Calculated properties

Mn3Fe3Ge2Te2 [C2/m], double counting: fixed, bands: r2scan, kelvin: 600, wavelength: 5000
functional: r2SCAN+DMFT at 600 K with no U on the anions and a fixed double counting, paramagnetic, from the conductivity under 0.5 eV
plasma energy from the DMFT conductivity integrated up to 0.5 eV: 3.01 eV

tetragonal K2TlCo8Te8 [P4/mmm, No. 123], double counting: fixed, bands: r2scan, kelvin: 600, wavelength: 5000
functional: r2SCAN+DMFT at 600 K with no U on the anions and a fixed double counting, paramagnetic, from the conductivity under 0.5 eV
plasma energy from the DMFT conductivity integrated up to 0.5 eV: 2.73 eV

rhombohedral Al2Ti5N3 [R-3m, No. 166]
functional: r2SCAN+DMFT at 600 K with no U on the anions, paramagnetic, from the conductivity under 0.5 eV
plasma energy from the DMFT conductivity integrated up to 0.5 eV: 3.67 eV

tetragonal LiFeAs [P4/nmm, No. 129], double counting: fixed, bands: r2scan, kelvin: 600, wavelength: 5000
functional: r2SCAN+DMFT at 600 K with no U on the anions and a fixed double counting, paramagnetic, from the conductivity under 0.5 eV
plasma energy from the DMFT conductivity integrated up to 0.5 eV: 2.50 eV